{"formula": "NC–Si–CH2–Si–NH2 dimers at −2% strain", "xc": "VASP (PBE, half hole)", "Si 2p core-level shift of the right atom [eV]": 0.65}
{"formula": "H-Si(O)-O-Si-Cl dimer structure at +1% strain", "xc": "VASP (PBE, initial state)", "Si 2p core-level shift of the right atom [eV]": 1.03}